Ba2Ru2ZnSb4 (P4mm) by r2SCAN meta-GGA → crystallographic density Dx 6.98 g cm⁻³, E_hull (compound itself excluded from the hull) 74 meV atom⁻¹, E_coh 3.77 eV/atom, density of states at the Fermi level 0.23 per eV per atom
(001)-oriented anti-Ruddlesden-Popper Ca4Sb2O surface by r²SCAN+rVV10 → surface formation energy 0.57 J/m²
monoclinic Bi2RuO6 (Cm, monoclinic) by r²SCAN+rVV10 → calculated minimum vertical gap between the valence and conduction bands 0.76 eV
AgZn2InSe4 (Pmn21) by r²SCAN+rVV10 → total magnetic moment per atom 0.00 μB/atom
(01-12)-oriented rhombohedral ScNiBe2 surface (R-3m, rhombohedral), treated as non-magnetic by r2SCAN meta-GGA → surface formation energy 1.85 J/m²
Pd2CoGe (I4/mmm) by r2SCAN meta-GGA → largest atom-resolved magnetic moment 2.04 Bohr magnetons, saturation magnetization 0.00 T, Fermi-level spin polarization magnitude 0.00 %, magnetic energy difference ΔE = E_other − EFM (lowest-energy other order) -11 meV per magnetic atom
Mg2Ga2PN5 (Pna21) by r²SCAN+rVV10 → ΔHf -0.99 eV/atom
tetragonal Zr2TaSe (P4/nmm, tetragonal) by r2SCAN meta-GGA → total magnetic moment per atom 0.00 μB/atom